Calculated properties

[r2SCAN+rVV10//rev-vdW-DF2] dissociation of adsorbed ScI₃ into adsorbed ScI₂ and I on Al/Sc-terminated Al₃Sc(111) with 10.3 preadsorbed H atoms per nm², periodic surface cell of 1.16 square nanometres (remark: the same calculation in rev-vdW-DF2 missed its lab check on clean surfaces' barriers; the barrier may be too high, as the path starts above the reactants' lowest state; the saddle has no imaginary mode on a rigid slab): activation barrier relative to the adsorbed reactant = 0.89 eV, apparent activation barrier, referenced to the gas-phase reactant = -1.99 eV, change in transition-state energy from the clean surface, with both energies relative to the gas = 0.97 eV
[r2SCAN+rVV10//rev-vdW-DF2] TiCpCl3 adsorbed on Al-terminated γ-TiAl(110) precovered with 17.5 Al per nm², 1.37 nm² cell (remark: the same calculation in rev-vdW-DF2 missed its lab check on clean surfaces; the energy of spin polarization is rev-vdW-DF2's; an adsorbed state may be short-lived; the slab's lower magnetic state isn't used; it binds differently on the clean surface): ΔΔE_ads vs. clean surface (positive = weaker binding) = -0.38 eV
[rev-vdW-DF2] gaseous Fe(C8H12ISi)2 (C8H12ISi has SMILES C[Si](C)(C)[c-]1ccc(I)c1), from the crystal with space group P21/c, 4 formula units per primitive cell: total dipole moment = 2.63 D, mean distance between bonded iron and carbon atoms = 2.035 Å
[ωB97M-V//ωB97X-D3(BJ) (ωB97X-V for some structures)] gas-phase ligand exchange MoO2(acac)2 + BH3 → MoH(O)2(acac) + BH2OC(CH3)(CHC(CH3)(O)), acac: acetylacetonate (remark: not checked against measurements): enthalpy of the singlet transition state for step 1 of 2 relative to the separated reactants at 298 K = -20.1 kJ mol⁻¹